First-principles data

r2SCAN on HSE06 geometries gives Zr on Si's site next to interstitial Na in alpha-quartz SiO2 [P3221] (charge 0, spin 1/2, about C1 symmetry, nucleus: O with 2 Si at 1.62 Å, 3.03 Å from the atom with the most spin) (remark: this charge is never the stable one; in a test radical the isotropic part was over 25% off the all-electron value) a ¹⁷O hyperfine coupling (A_xx + A_yy + A_zz)/3 of -25.9 MHz and an electron–nuclear dipolar coupling constant T for ¹⁷O (A∥ = A_iso + 2T) of -0.93 MHz.
r2SCAN ΔSCF on r2SCAN+rVV10 geometries gives an F atom (in FN; bonded to N) of reacted NF3 (split into FN (on Ge and Si), F (on Si) and F (on Ge)) on (2×1)-reconstructed Si0.5Ge0.5(100) with each dimer atom capped by a single Cl (coverage 0.82 × 10¹⁴ cm⁻²) (remark: not checked against measurements; one random arrangement of the alloy; other products may be lower; less sure, as electrons probably drifted into a level that the hole pulls down) an E_B(F 1s) − E_B(F 1s, F bonded to N in NF3 gas) of -3.84 eV and a final-state relaxation contribution to the F 1s chemical shift from fluorine bonded to nitrogen in the free NF3 molecule of -3.43 eV.
r2SCAN ΔSCF gives an O atom (neighbours Ga at 1.85 Å (which has 4 O), Ga at 1.87 Å (4 O), Zn at 1.89 Å (4 O); 3.71 Å from the defect) at an O vacancy (charge 0; the missing O was bonded to 2 Ga and 1 Zn; nearest metals Zn at 1.5 Å, Ga at 1.8 Å, Ga at 2.1 Å, Zn at 3.1 Å and Zn at 3.3 Å) in amorphous indium gallium zinc oxide with an atomic ratio of In:Ga:Zn = 1:1:2 (remark: not checked against measurements; a learned potential made the glass; includes a lasting rearrangement of the glass) an O 1s core-level shift (CLS) from the mean O binding energy in the pristine film of 0.31 eV.
HSE06 on r2SCAN geometries gives an In atom (neighbours O at 2.03 and 2.05 Å; H at 2.30 Å; nearest metal Zn at 3.17 Å; 2.3 Å from the defect) with the most spin in its sphere at an O vacancy holding one H (charge 0; as H on metal; the missing O was bonded to 1 In and 2 Zn; nearest metals Zn at 1.8 Å, Zn at 1.9 Å, In at 2.5 Å, Zn at 2.8 Å and In at 3.0 Å) in amorphous indium gallium zinc oxide with an atomic ratio of In:Ga:Zn = 1:1:4 (remark: a learned potential made the glass; this form is never the stable one in HSE06) a N_s↑ − N_s↓ in the atom's PAW sphere of 0.217 electrons, a p-orbital spin population in the atom's PAW sphere of 0.090 electrons and an atomic d spin population ρ_d within the PAW radius of 0.003 electrons.
r2SCAN meta-GGA gives N hopping between interstitial positions in Au [#225] (highest saddle point along the three-dimensional migration path, N with 6 Au in its first coordination shell) a partial charge on nitrogen from Bader analysis of -0.76 e and a nitrogen atomic volume V from Bader partitioning of 9.2 Å^3.
rev-vdW-DF2 predicts that an ordered monolayer of the alkyne C10H18 (R-C≡CH → RCC* + ½ H2, R = octyl) on clean platinum (111) surface (molecular coverage 5 nm⁻², 1 per periodic cell) (remark: this kind of calculation missed its lab check; such tilts were far too large) has a θ_tilt of the chains (vs surface normal) of 35 °.
HSE06 ΔSCF on r2SCAN geometries predicts that an O atom (neighbours Zn at 1.97 Å (which has 4 O), In at 2.10 Å (5 O), In at 2.10 Å (5 O), In at 2.38 Å (4 O); 2.32 Å from the defect) at an O vacancy holding two H (charge 0; as two H on metals; the missing O was bonded to 3 In; nearest metals In at 2.1 Å, In at 2.2 Å, In at 2.2 Å, In at 3.0 Å and In at 3.4 Å) in amorphous In-Ga-Zn oxide (In:Ga:Zn = 4:1:1) (remark: not checked against measurements; a learned potential made the glass) has an O 1s core-level shift (CLS) from the mean O binding energy in the pristine film of 0.28 eV.
DFT (PBEsol) predicts that (La, P)-codoped t-Hf0.5Zr0.5O2 (P42/nmc) with dopants on 3.12% and 3.12% of cation sites, respectively (fully relaxed, single Hf15Zr15LaPO64 SQS) (remark: not checked against measurements; the tetragonal cell is distorted, and is tetragonal only on average) has a calculated electronic band gap (counting any defect levels) of 4.14 eV.
HISS + transition-state theory with r2SCAN prefactors predicts that interstitial H in amorphous In-W-Zn oxide (In:W:Zn = 3:1:2) (155-atom sample no. 6) (remark: a learned potential made the glass; the activation energy is too high, to judge by measurements on In-Ga-Zn oxides) has a log₁₀(D / cm² s⁻¹) in charge state +1 at 100 °C of -17.9, a log₁₀(D / cm² s⁻¹) in charge state +1 at 200 °C of -14.3, a log₁₀(D / cm² s⁻¹) in charge state +1 at 300 °C of -12.0 and a log₁₀(D / cm² s⁻¹) in charge state +1 at 400 °C of -10.3.
LC-ωPBE-D3(BJ)/SMD//B3LYP-D4 predicts that the aqueous cleavage of the Si-Si bond of SiH2-Si on an edge of a ten-atom cage cut from silicon and capped with H, as on a (100) face (a cluster model of silicon) by HF2⁻ with NH4⁺ (3 further explicit waters, etchant at 1 mol/L, its parts already together, associative path) (remark: this method missed its lab check; the change with temperature is unreliable; rough, as its top isn't a saddle; B3LYP-D4 and ωB97M-V disagree, so the saddle may be misplaced) has a log10 k (Eyring, per bond, k in s⁻¹, 80 °C, 1 M preassociated etchant) of -7.6.
ωB97M-V/C-PCM//B3LYP-D4 gives the aqueous TaO(OH)2-OTaO(OH)2 + H3PO4 reaction (Ta–O cleavage, Ta2O5 cluster model) (plus 2 explicit H2O, etchant conc. 1 M, route beginning with attachment of the incoming group to the metal) (remark: this method missed its lab check; includes the metal's uptake of water; the metal may hold too few waters; forms with a further bridge, which can be much lower, were left out) a product-complex free energy at 25 °C, referenced to the free reactants of -88.8 kJ mol⁻¹.
r2SCAN meta-GGA predicts that an O atom (bonded to 3 In; 2.93 Å from the defect) at an O vacancy holding one H (charge -1; as H on metal; the missing O was bonded to 2 In and 1 Ga; nearest metals In at 1.6 Å, In at 2.1 Å, Ga at 2.4 Å, Zn at 3.6 Å and In at 3.9 Å) in amorphous indium gallium zinc oxide with an atomic ratio of In:Ga:Zn = 10:1:1 (remark: such values missed their lab check; a learned potential made the glass; it may ionize in a larger cell; metals trap two of the electrons, and in HSE06 such forms are almost never as stable as charge +1) has a NQCC C_Q for ¹⁷O of 5.73 MHz and an asymmetry parameter η of the electric field gradient tensor of 0.16.
RPBE//rev-vdW-DF2 gives RuF3* → RuF2* + F* on Al/Ru-terminated RuAl(110) (remark: this method puts whole depositions too far uphill) a ΔE_r (each adsorbed species calculated separately) of -0.05 eV.
DFT-LDA gives wurtzite AlN alloyed with Mg and Ge at 25% and 25% of the cation sites, respectively (stress-free, one Al24Mg12Ge12N48 SQS, most favourable unconstrained ferroelectric reversal path identified in a cell of 48 f.u.) (remark: not checked against measurements) a transition-state energy for polarization switching, relative to the initial polar state of 92.6 meV per formula unit.
r2SCAN with a full core hole gives an O atom (neighbours Ga at 1.83 Å (which has 4 O), Zn at 1.97 Å (4 O), Zn at 2.03 Å (5 O)) in amorphous Ga-Zn mixed oxide with a molar Ga-to-Zn ratio of 1:1 (defect-free cell from quench 8, reconstructed into a lower-energy geometry, 1 eV spectral smearing, energy scale anchored to the experimental peak of ZnO) (remark: not checked against measurements; a learned potential made the glass) an O K-edge absorption intensity at the top of peak 1 of 4 (as a cross section) of 0.97 Mb, a σ_abs at O K-edge peak 2 of 4 of 0.77 Mb, an O K-edge absorption cross section at the 3rd of 4 peaks of 0.75 Mb and an oxygen K-edge X-ray absorption cross section at peak 4 of 4 of 0.67 Mb.
HSE06 hybrid DFT predicts that Co on Dy's site in Dy2O3 [Ia-3] (on the 8a site with 6 O neighbours at a mean 2.28 Å) (remark: this method missed its lab check on levels) has a 300 K emission peak width (FWHM) for capture of a CBM electron by the 0 charge state of 0.69 eV.
CCSD(T)//ωB97X-D3(BJ) gives gaseous VF5 (name: vanadium pentafluoride) (remark: not checked against measurements; a large triples correction) a vertical EA of 3.66 eV, an adiabatic electron affinity E_ea of 4.23 eV and a negative-ion vertical detachment energy of 4.66 eV.
r2SCAN molecular dynamics gives a recoiling N atom in Si2N2O (sinoite structure, axes c < b < a, bonded to 3 Si, 200-atom cell at 0 K, kicked about 3° off [100], 59° from pointing at a bonded neighbour, on a line that passes 1.1 Å from the O atom 2.5 Å ahead, one trajectory after a recoil of 18.8 eV) a potential energy increase ΔU with respect to the ideal lattice after 26.95 fs of 14.24 eV, a potential energy increase ΔU with respect to the ideal lattice after 38.87 fs of 15.15 eV, a potential energy increase ΔU with respect to the ideal lattice after 59.47 fs of 15.24 eV, a potential energy increase ΔU with respect to the ideal lattice after 89.31 fs of 14.43 eV, a potential energy increase ΔU with respect to the ideal lattice after 131.42 fs of 13.95 eV and a potential energy increase ΔU with respect to the ideal lattice after 194.57 fs of 13.29 eV.
r2SCAN+rVV10 gives the reaction Cl(g) → Cl(surface) on clean InP(110) surface after uptake of 10.9 Cl atoms/nm² (surface area of 1.47 nm² per cell) (remark: this method missed its lab check on metals; a rebuilt layer, which a real surface needn't reach) a coverage-averaged reaction energy, 0 → this coverage of -3.08 eV.
PBE0-D3(BJ)//ωB97X-D3(BJ) predicts that the product complex of the gas-phase abstraction Rh(EtCp)(CO)2 + F → Rh(cyclo[C(CHCH3)CHCHCHCH])(CO)2 + HF (in the doublet electronic state) (remark: not checked against measurements) has an enthalpy relative to the separated reactants at 298 K of -226.1 kJ mol⁻¹.
DFT (PBEsol) gives the band of the bend of CH bonded to two C and three W (mixed with the bend of CH bonded to two C and W; the highest in wavenumber of 3 such; one mode per cell) at the reacting site after the step RuCp2 → Ru(C5H5)* + C5H5* on bare W(110) (1.1 nm² cell) (remark: not checked against measurements; the product may have lower forms) a surface-normal component of the infrared intensity per cell of 0.0 km/mol.
r2SCAN+rVV10 predicts that a shorted Hf0.5Zr0.5O2 FeCAP (Pca21 phase, (001) orientation) with RuAl(110) on both sides (8 cation planes thick, ordered alloy, CsCl-type RuAl strained to fit the film, abrupt single-domain model, polarization counted from cubic fluorite, with 1/2 H added for each outermost cation at its top interface, polarized away from the top interface, at the interface that the polarization points toward) (remark: not checked against measurements; the film reconstructed here) has a d(outermost film cations–first electrode plane) of 2.43 Å, an out-of-plane buckling of the electrode's atomic layer adjacent to the film of 0.49 Å, a net Bader charge on the half of the electrode adjacent to the interface of 0.46 e/nm², an average atoms-in-molecules (AIM) charge q(O) of the film's outermost oxygen of -1.38 e and a height of the film's outermost O atom relative to its last cation plane of 0.92 Å.
B3LYP-D4/C-PCM gives the second transition state of OH⁻-induced Ge-Ge bond cleavage in the Ge cluster model Ge(OH)2F-GeH3 in aqueous solution (3 further explicit waters, etchant at 1 mol/L, associative path; at this point: Ge-Ge breaks) a length of the Ge–Ge bond to the leaving group of 3.451 Å and an abs(ν_imag) of 88 cm-1.
r2SCAN+rVV10 predicts that the reaction Si-H + HBr → Si-Br + H2 of one molecule with one Si-H bond in amorphous Si46N32C26H28 (SiCN:H, [H] = 21 at.%) (at one 1.49 Å bond picked for a low transition state, with the attacked Si bonded to H at 1.49, N at 1.77, C at 2.01 and C at 2.08 Å, and the leaving H to 1 Si, in the product) (remark: the glass is a bond-switching model; the molecule splits at another bond first) has a Si–Br distance (attacked atom to the molecule's Br) of 2.30 Å.